Calculated properties

NaLi13Cu7Sn7 in R3m was studied in r²SCAN+rVV10, where its E_form equals -0.30 eV/atom.

Ta8Zn3 in C2/m was studied in r2SCAN, where its net magnetization equals 0.00 μB per atom.

Within PBEsol, CuRh2Te4 in C2/m is found to have a net magnetization of 0.00 μB per atom.

Fe7AuB7 in Cmcm was studied in r2SCAN (remark: the magnetic order is undecided), where its net magnetization equals 0.91 μB per atom.